{"compound": "InGaSb2", "space_group": "P3m1", "system": "(11-20) surface, 8.9 Å film", "method": "PET-OMat-S (machine-learned potential)", "surface energy [J/m²]": 0.32}
{"compound": "PtPdAuIn", "space_group": "Pmm2, no. 25", "system": "(110) surface, 9.5-Å-thick slab", "method": "GGA-PBE", "surface energy [J/m²]": 0.85}
{"compound": "FeNiB2", "space_group": "P21/m", "system": "(010) surface, 7.5 Å film", "method": "GGA-PBE", "remark": "doubtful: it includes the strain energy of another functional's geometry", "surface energy [J/m²]": 2.92}
{"compound": "MoSn2", "space_group": "P6_222, no. 180", "system": "(0001) surface, 12.3-Å-thick slab", "method": "LDA", "remark": "doubtful: it includes the strain energy of another functional's geometry", "surface energy [J/m²]": 1.41}
{"compound": "ordered Sn0.5Si0.5O2", "space_group": "Pmn2_1, no. 31", "system": "(100) surface, 5.9-Å-thick slab", "method": "GGA-PBEsol", "surface energy [J/m²]": 0.96}
{"compound": "ordered InP0.5As0.5", "space_group": "R-3m, no. 166", "system": "(11-20) surface, 5.9-Å-thick slab", "method": "PET-OMat-S (machine-learned potential)", "surface energy [J/m²]": 0.54}
{"compound": "Ga3As2Sb", "space_group": "Imm2, no. 44", "system": "(100) surface, 4.1-Å-thick slab", "method": "PET-MAD-S 1.6 (machine-learned potential)", "surface energy [J/m²]": 0.51}
{"compound": "NiFe", "space_group": "P-6m2, no. 187", "system": "(11-20) surface, 7.4-Å-thick slab", "method": "optB88-vdW", "remark": "doubtful: it includes the strain energy of another functional's geometry", "surface energy [J/m²]": 2.69}
{"compound": "PtPdZn2", "space_group": "Cmcm, no. 63", "system": "(001) surface, 6.1-Å-thick slab", "method": "PET-OMAD-S (machine-learned potential)", "surface energy [J/m²]": 1.55}
{"compound": "TlGaPAs", "space_group": "P3m1, no. 156", "system": "(11-20) surface, 6.1-Å-thick slab", "method": "GGA-PBE", "remark": "doubtful: it includes the strain energy of another functional's geometry", "surface energy [J/m²]": 0.31}
{"compound": "CoFe", "space_group": "R-3m, no. 166", "system": "(11-20) surface, 7.6-Å-thick slab", "method": "MACE-MPA-0 (machine-learned potential)", "surface energy [J/m²]": 2.37}
{"compound": "C54 titanium digermanide", "space_group": "Fddd, no. 70", "system": "(001) surface, 4.4-Å-thick slab", "method": "PET-OMat-S (machine-learned potential)", "surface energy [J/m²]": 1.20}